{"formula": "cubic perovskite sodium tantalate", "case": "ε_[001] = +3%, uniaxial", "xc": "r2SCAN", "remark": "without LO-TO splitting", "highest optical phonon frequency at Γ [cm-1]": 593}
{"formula": "TiNiNa2O4", "sg": "#10", "case": "(100)-plane biaxial strain: +0.75%", "xc": "PBE", "remark": "doubtful", "electron band mass [m₀]": 1.85}
{"formula": "Zr2GeSiO8", "sg": "I-4", "xc": "PBE", "hole effective mass (harmonic mean over directions) [m₀]": 1.587}
{"formula": "Cd4Se3Te", "sg": "#8", "case": "+2.25% shear deformation between [010] and [100]", "xc": "SCAN", "hole effective mass (harmonic mean over directions) [m₀]": 0.207}